Crystal  Space group  Method  Remark  Excess enthalpy over a mechanical mixture of P4/mmm BaSrTi₂O₆ and P4/mmm BaCaTi₂O₆ [meV/atom]
Ti₄CaSrBa₂O₁₂  I4/mmm, no. 139  PBEsol+U  doubtful: it includes the strain energy of another functional's geometry  0.135